First-principles data

With HSE06, we obtain for an InAl4PAs4(010) slab (Cm) (thickness t = 6.1 Å) a calculated smallest direct gap of 1.269 eV.